Compound; Space group; Functional; Net moment [μB/atom]
Zn2Lu2O5; Pca21, #29; r2SCAN meta-GGA; 0.0
BaZnSb2; I4/mmm; r2SCAN meta-GGA; 0.0
ZnAl2Se4; Fd-3m; r2SCAN meta-GGA; 0.0
NbCo3P2; Pm; r²SCAN+rVV10; 0.4